{"formula": "HoTl₃S₃", "sg": "P2₁/m", "xc": "r2SCAN+rVV10", "bulk modulus B0 [GPa]": 25}
{"formula": "Ba₃SiO₅", "sg": "I4/mcm", "case": "(101) slab", "xc": "r2SCAN", "γ_surf [J m⁻²]": 0.81}
{"formula": "Al₃RhSc₃Si₂", "sg": "P6̄2m", "xc": "r2SCAN", "magnetization M [Bohr magnetons per atom]": 0.00}
{"formula": "BaHf(PO4)2", "sg": "C2/m", "xc": "r2SCAN0", "calculated band gap Eg [eV]": 7.98}